With vdW-DF2, we obtain for In(CH3)3/Co(0001) (clean surface) (coverage 1.19 per nm², reacted: split into InCH3 (on Co) and 2 × CH3 (on Co), 2 In-C bonds opened) (remark: the same calculation in r2SCAN+rVV10 missed its lab check) a reactive adsorption energy relative to the gas-phase molecule (negative = exothermic) of -1.40 eV.
Calculations on ZrCl4 adsorbed on Ge(100)-(2×1), with one OH and one H on each dimer, and every OH on the same side of the row (coverage 0.78 per nm², reacted: split into ZrOHCl3 (with OH from the surface, on O) and Cl (on Ge), 1 Zr-Cl bond opened) with rev-vdW-DF2//r2SCAN+rVV10 (remark: not checked against measurements; other products may be lower) yield a reactive adsorption energy relative to the gas-phase molecule (negative = exothermic) of -1.53 eV.
With r2SCAN+rVV10, we obtain for SF4 adsorbed on bare Ru(0001) (coverage 0.99 per nm², reacted: split into SF3 (on Ru) and F (on Ru), 1 S-F bond opened) (remark: this method missed its lab check; other products may be lower) a reactive adsorption energy relative to the gas-phase molecule (negative = exothermic) of -2.24 eV.
Calculations on O3 adsorbed on bare In0.5Ga0.5As(110) (coverage 0.69 per nm², reacted: split into O2 (on As and Ga) and O (on As and Ga), 1 O-O bond opened) with RPBE-D3//r2SCAN+rVV10 (remark: the same calculation in r2SCAN+rVV10 missed its lab check; the alloy is an ordered stand-in; other products may be lower) yield a reactive adsorption energy relative to the gas-phase molecule (negative = exothermic) of -3.82 eV.
Calculations on acetylacetone (enol) adsorbed on bare TiN(111), ending in Ti (coverage 1.08 per nm², reacted: split into C5H7O2 (on Ti) and H (on Ti), 1 O-H bond opened) with rev-vdW-DF2 (remark: the same calculation in r2SCAN+rVV10 missed its lab check; other products may be lower) yield a reactive adsorption energy relative to the gas-phase molecule (negative = exothermic) of -6.94 eV.
With r2SCAN+rVV10, we obtain for MoOCl4 on bare TiO2 anatase (101) (coverage 0.86 per nm², reacted: split into MoOCl3 (on O and Ti) and Cl (on Ti), 1 Mo-Cl bond opened) (remark: not checked against measurements; other products may be lower) a reactive adsorption energy relative to the gas-phase molecule (negative = exothermic) of -1.72 eV.
Calculations on SiHCl3 on clean NiSi(010) (Pnma setting, b the shortest axis) (coverage 0.89 per nm², reacted: split into SiHCl2 (on Ni and Si) and Cl (on Si), 1 Si-Cl bond opened) with vdW-DF2 (remark: not checked against measurements; the thin slab distorts; the surface is metastable, as it has a lower form; other products may be lower) yield a reactive adsorption energy relative to the gas-phase molecule (negative = exothermic) of -1.17 eV.
With HSE06-D3//r2SCAN+rVV10, we obtain for XeF2 adsorbate on a clean amorphous InGaZnO4 substrate (coverage 0.86 per nm², reacted: split into Xe (on Zn) and 2 × F (on Ga), 2 Xe-F bonds opened) (remark: not checked against measurements; one small patch, and a learned potential made the glass; other products may be lower) a reactive adsorption energy relative to the gas-phase molecule (negative = exothermic) of -2.99 eV.
Calculations on Sn(iPr)(NMe2)3 adsorbed on bare Cu(111) (coverage 0.67 per nm², reacted: split into SnC7H19N2 (on Cu) and C2H6N (on Cu), 1 Sn-N bond opened) with r2SCAN+rVV10 (remark: this method missed its lab check; other products may be lower) yield a reactive adsorption energy relative to the gas-phase molecule (negative = exothermic) of -2.87 eV.
Calculations on HBr on pristine hexagonal wurtzite ZnO(10-10) (coverage 0.75 per nm², reacted: split into Br (on Zn) and H (on O), 1 Br-H bond opened) with ωB97M-V//r2SCAN+rVV10 (remark: not checked against measurements; other products may be lower) yield a reactive adsorption energy relative to the gas-phase molecule (negative = exothermic) of -2.49 eV.
Calculations on SiCl4 adsorbed on bare InAs(110) (coverage 0.64 per nm², reacted: split into SiCl3 (on As) and Cl (on In), 1 Si-Cl bond opened) with rev-vdW-DF2//r2SCAN+rVV10 (remark: the same calculation in r2SCAN+rVV10 missed its lab check; other products may be lower) yield a reactive adsorption energy relative to the gas-phase molecule (negative = exothermic) of -1.06 eV.
Calculations on AlMe2Cl adsorbed on bare Si(111), with adatoms and rest atoms (2×2) (coverage 0.65 per nm², reacted: split into AlCH3Cl (on Si) and CH3 (on Si), 1 Al-C bond opened) with rev-vdW-DF2//r2SCAN+rVV10 (remark: the same calculation in r2SCAN+rVV10 missed its lab check; counts from the monomer, though the vapour can be largely dimers; other products may be lower) yield a reactive adsorption energy relative to the gas-phase molecule (negative = exothermic) of -2.37 eV.
Calculations on BCl3 on an initially clean (10-10) surface of AlN (coverage 1.08 per nm², reacted: split into BCl2 (on Al and N) and Cl (on Al), 1 B-Cl bond opened) with RPBE-D3//r2SCAN+rVV10 (remark: not checked against measurements; other products may be lower) yield a reactive adsorption energy relative to the gas-phase molecule (negative = exothermic) of -3.58 eV.
With ωB97M-V//r2SCAN+rVV10, we obtain for HBr adsorbed on bare MgO(100) (coverage 0.71 per nm², reacted: split into Br (on Mg) and H (on O), 1 Br-H bond opened) (remark: not checked against measurements; other products may be lower) a reactive adsorption energy relative to the gas-phase molecule (negative = exothermic) of -1.45 eV.
With rev-vdW-DF2//r2SCAN+rVV10, we obtain for HCl adsorbed on bare hexagonal La2O3(0001) (coverage 0.83 per nm², reacted: split into Cl (on La) and H (on O), 1 Cl-H bond opened) (remark: not checked against measurements; other products may be lower) a reactive adsorption energy relative to the gas-phase molecule (negative = exothermic) of -1.69 eV.
Calculations on SnF4 bound to hydroxylated α-Al2O3(0001), areal density of bridging OH 15.3/nm² (coverage 0.73 per nm², reacted: split into SnOHF3 (with OH from the surface, on O) and F (on Al), 1 Sn-F bond opened) with rev-vdW-DF2//r2SCAN+rVV10 (remark: not checked against measurements; other products may be lower) yield a reactive adsorption energy relative to the gas-phase molecule (negative = exothermic) of -2.23 eV.
With HSE06-D3//r2SCAN+rVV10, we obtain for HfCp(NMe2)3 adsorbed on bare rutile SnO2(110) (coverage 0.78 per nm², reacted: split into HfC9H17N2 (on O) and C2H6N (on Sn), 1 Hf-N bond opened) (remark: not checked against measurements; depends on the slab's thickness; other products may be lower) a reactive adsorption energy relative to the gas-phase molecule (negative = exothermic) of -3.28 eV.
With r2SCAN+rVV10, we obtain for BH3(ads) on clean Ir(111) (coverage 0.98 per nm², reacted: split into BH (on Ir) and 2 × H (on Ir), 2 B-H bonds opened) (remark: this method missed its lab check; counts from the monomer, though the vapour can be largely dimers; other products may be lower) a reactive adsorption energy relative to the gas-phase molecule (negative = exothermic) of -3.41 eV.
With ωB97M-V//r2SCAN+rVV10, we obtain for SiH4 adsorbed on GaN(0001) with OH on 3/4 of the top Ga atoms and H2O on the remaining 1/4 (coverage 0.95 per nm², reacted: split into SiOH4 (with OH from the surface, unbound) and H (on Ga), 1 Si-H bond opened) (remark: not checked against measurements; the slab has an unscreened polarization field; the surface is metastable, as it has a lower form; other products may be lower) a reactive adsorption energy relative to the gas-phase molecule (negative = exothermic) of -0.76 eV.
With rev-vdW-DF2//r2SCAN+rVV10, we obtain for SiCl4 on C-type (bixbyite) In2O3(111) after fluorination to 3.4 bridging F per square nanometre (coverage 0.56 per nm², reacted: split into SiCl3 (on In and O) and Cl (on In), 1 Si-Cl bond opened) (remark: not checked against measurements; other products may be lower) a reactive adsorption energy relative to the gas-phase molecule (negative = exothermic) of -1.40 eV.
With vdW-DF2, we obtain for NF3 on O-precovered Mo(110) (half monolayer, threefold hollows, 2×1 periodicity) (coverage 0.89 per nm², reacted: split into N (on Mo) and 3 × F (on Mo), 3 F-N bonds opened) (remark: not checked against measurements; other products may be lower) a reactive adsorption energy relative to the gas-phase molecule (negative = exothermic) of -10.05 eV.
With r2SCAN+rVV10, we obtain for HCl adsorbed on bare TaC(100) (coverage 0.78 per nm², reacted: split into Cl (on Ta) and H (on Ta), 1 Cl-H bond opened) (remark: this method missed its lab check; other products may be lower) a reactive adsorption energy relative to the gas-phase molecule (negative = exothermic) of -1.84 eV.
Calculations on SOCl2 adsorbed on hydroxylated monoclinic ZrO2(-111) with 4.5 × 10¹⁴ bridging OH per cm² (coverage 0.75 per nm², reacted: split into SO (on O and Zr), HCl (with H from the surface, on Zr) and Cl (on Zr), 2 S-Cl bonds opened) with HSE06-D3//r2SCAN+rVV10 (remark: not checked against measurements; other products may be lower) yield a reactive adsorption energy relative to the gas-phase molecule (negative = exothermic) of -3.39 eV.
Calculations on AlMe2Cl adsorbed on bare Re(0001) (coverage 0.95 per nm², reacted: split into AlC2H6 (on Re) and Cl (on Re), 1 Al-Cl bond opened) with rev-vdW-DF2 (remark: the same calculation in r2SCAN+rVV10 missed its lab check; counts from the monomer, though the vapour can be largely dimers; other products may be lower) yield a reactive adsorption energy relative to the gas-phase molecule (negative = exothermic) of -2.02 eV.